* Fr2Na3Br5 [C2/m], neutral H interstitial, 30-atom cell: DFT-r2SCAN (remark: doubtful) largest spin moment on one atom 0.738 μB
* (10$\bar{1}$1) V$_{2}$WMo$_{2}$ surface [R$\bar{3}$m, #166], 10.8 Å thick: DFT-PBEsol surface energy 3.51 J/m2
* NiCu5 [P-3m1], (10-10) surface, 6.5 Å film: MEAM (force field) surface energy 1.42 J/m2
* Hf2ZrCrN4 [Pmmm]: DFT-r2SCAN lattice constant a 3.157 Å, lattice constant b 4.506 Å, lattice constant c 6.298 Å, density 10.31 g/cm³, mean distance to the nearest neighbour 2.201 Å, mean distance from Hf to its 6 nearest neighbours 2.238 Å
* Li$_{2}$MnSnSe$_{4}$ [I$\bar{4}$, #82], neutral Se interstitial, 32-atom supercell, referenced to the pure elements: DFT-HSE06 (remark: doubtful: it includes the strain energy of another functional's geometry) formation energy 1.45 eV
* (010) BaHOBr surface [Pnma, #62], 4.3 Å thick: HSEsol+SOC (remark: doubtful: it includes the strain energy of another functional's geometry) surface energy 0.30 J/m2
* (110) TiIrZn$_{2}$ surface [F$\bar{4}$3m, #216], 8.6 Å thick: optPBE-vdW (remark: doubtful: the cells may differ in a second way, such as a distortion that only some of them made, so their differences needn't come from the stated change) density of states within about 0.2 eV of the Fermi level 0.664 states/eV per atom
* (100) YNbAsO surface [P4/nmm, #129], 5.9 Å thick: HISS calculated band gap 0.00 eV
* AgCo$_{4}$MnTe$_{5}$Se$_{3}$ [Cm, #8]: DFT-PBEsol density of states within about 0.4 eV of the Fermi level 0.433 states/eV per atom, spin polarisation near the Fermi level 0.95 %, largest spin moment on one atom 3.454 μB, energy of mixing from AgCo4MnSe8 and AgCo4MnTe8 in the F-43m structure 16.24 meV/atom
* YScPd4Sn2 [R-3m], (11-20) surface, 9.3 Å film: DFT-HSE06 (remark: doubtful: it includes the strain energy of another functional's geometry) surface energy 1.19 J/m2
* YRh$_{2}$GaSi [P4/nmm, #129]: DFT (LDA) (remark: doubtful: it includes the strain energy of another functional's geometry) formation energy -1.01 eV/atom
* CoPtGe$_{4}$ [R$\bar{3}$m, #166]: r2SCAN+rVV10 density of states within about 0.2 eV of the Fermi level 0.232 states/eV per atom
* (11$\bar{2}$0) Nb$_{4}$B$_{2}$SnS surface [P$\bar{6}$m2, #187], 6.6 Å thick: DFT (LDA) (remark: doubtful: it includes the strain energy of another functional's geometry) surface energy 2.88 J/m2
* TiRuRhZn, (110)-oriented film, ≈9 Å thick, Rh → Ag substitution at the outermost Rh sites: DFT-PBEsol density of states within about 0.2 eV of the Fermi level 0.602 states/eV per atom
* CuCd$_{2}$GaS$_{4}$ [Cm, #8]: r2SCAN+D3(BJ)-ATM volume 21.6 Å³/atom
* Ca$_{2}$Cu$_{3}$, (10$\bar{1}$0)-oriented film, with a thickness of about 11 Å: DFT-r2SCAN work function 3.12 eV
* TaIrZn2 [F-43m], (110) surface, 6.5 Å film: HISS calculated band gap 0.00 eV
* Pt$_{2}$Cu$_{3}$ [Pm, #6], neutral N interstitial, in the copper-rich limit, using a cell of 30 atoms: DFT-PBEsol formation energy 2.31 eV
* M-type lutetium orthotantalate, Pd substitutional on Lu, substitution level 1/4: DFT-HSE06 substitution energy 10.57 eV
* Y2Ni4Ga3Si [P-4m2], neutral Ni-on-Ga antisite (4-fold site), 30-atom cell: SOGGA density of states within about 0.4 eV of the Fermi level 0.682 states/eV per atom
* CsCdZn$_{3}$As$_{3}$ [Pmm2, #25], neutral As vacancy (next to 2 Cd and 2 Zn), calculated in a cell of 32 atoms: DFT (LDA) (remark: doubtful) net spin moment of the cell 0.000 μB, largest spin moment on one atom 0.000 μB
* Ba2GeSe4 [P21/m], Pb substituting for Ge, 1 in 4: DFT-PBEsol calculated widest gap near the Fermi level 0.784 eV, calculated gap between filled and empty levels 0.784 eV
* YZrAs [I4/mmm]: r2SCAN+D3(BJ) volume 21.7 Å³/atom
* Sr2VInAl2S8 [P-42m]: DFT-HSE06 density 3.100 g/cm³, mean distance to the nearest neighbour 2.403 Å, lattice constant a 7.509 Å, lattice constant c 6.189 Å, mean distance from V to its 4 nearest neighbours 2.343 Å, mean distance from In to its 4 nearest neighbours 2.464 Å